Simulation summary

With r²SCAN ΔSCF on r²SCAN+rVV10 geometries, we obtain for a surface O atom (bonded to H and Zn, and to Hf of the adsorbate; donating an H bond to O; 0.5 Å above the adsorbate-free surface's top heavy atom; one of 2 alike) beside intact adsorbed Hf(NMe2)4 on hydroxylated w-ZnO(0001) with a bridging OH coverage of 5.6 nm⁻² (coverage 0.92 per nm²) (remark: its lab check passed, but had no case like this; the slab has an unscreened polarization field; a bond of the surface opens) a final-state (screening) part of the O 1s shift (relative to the substrate's own line) of 0.90 eV.